Compound  Symmetry  Method  Remark  net magnetic moment μ [μB/atom]  experimental value
GdScS3  Pnma  AM05  in its own antiferromagnetic order  0.00  -
B2 cobalt aluminide  Pm-3m  B3LYP  in its own antiferromagnetic order  0.00  -
BaYb2CuO5  Pnma  BLYP  -  0.11  -
GdRh2Si2  I4/mmm  rev-vdW-DF2  in its own antiferromagnetic order  0.00  -
transjordanite (dinickel phosphide)  -  rev-vdW-DF2  -  0.00  -
hcp Tm  P63/mmc  rev-vdW-DF2  4f moments left out  0.00  saturation moment per atom 7.14 μB
Cr5Ge3  I4/mcm  optB86b-vdW  in its own antiferromagnetic order  0.00  -
Gd2CuO4 (gadolinium cuprate)  I4/mmm  r²SCAN+D4  in its own antiferromagnetic order  0.00  -